Simulation summary

Bi2SSeTe (No. 8) was studied in HSE06+D3(BJ), where its ΔH_mix relative to Bi2Se2Te (R-3m) and Bi2S2Te (R-3m) equals 0.200 meV atom⁻¹.